First-principles data

| Crystal | Symmetry | Case | Theory | Remark | Result |
|---|---|---|---|---|---|
| IrIn4 | Im-3m | - | hybrid DFT (HSE06) | - | calculated band gap 0.00 eV |
| RbCdBiBr6 | P312 | on the lattice of CsCdBiBr6 | MS2 | - | calculated band gap 3.75 eV |
| ordered In0.875Ga0.125Se0.5S0.5 | P3m1 | biaxial ε∥ = +1.5%, (0001) plane | rev-vdW-DF2 | doubtful: the gap is so narrow that the bands may be inverted | mean electron mass 0.09 electron masses |
| ZrTa2Fe3 | P4/mmm | NSP calculation | DFT (LDA) | - | density of states within about 0.4 eV of the Fermi level 1.001 states/eV per atom |
| Mn2Nb5 | I4/mmm | - | DFT (r2SCAN) | - | net moment 0.79 μB per atom |
| Y2NiO4 | I4/mmm | fixed La2NiO4 cell | PBEsol+DMFT | - | largest lasting moment of a d shell in the paramagnet 1.833 μB; largest instantaneous moment of a d shell 1.884 μB |
| Sc6MoO12 | R-3 | - | MS1 | doubtful | mean electron mass 4.60 electron masses |
| ordered In0.8Al0.2P0.8Sb0.2 | Imm2 | 2 GPa | DFT (LDA) | - | mean electron mass 0.06 electron masses |